{"formula": "rearranged form of amorphous Si3N4 with NH2 and NH", "case": "recoil ejection of NH from the surface, kick along the outward normal to the group NH as a whole, which has 2 N-Si bonds to the surface and whose N lies 2.12 Å below the highest atom, 1.16 nm² cell at 0 K, one trajectory after a recoil of 10.53 eV", "xc": "r²SCAN molecular dynamics", "remark": "a learned potential made the glass", "rise of the NH (at 4.76 fs) [Å]": 0.54, "rise of the NH (at 10.19 fs) [Å]": 1.06, "rise of the NH (at 16.77 fs) [Å]": 1.56, "rise of the NH (at 24.98 fs) [Å]": 2.06, "rise of the NH (at 33.95 fs) [Å]": 2.52, "rise of the NH (at 44.98 fs) [Å]": 3.01}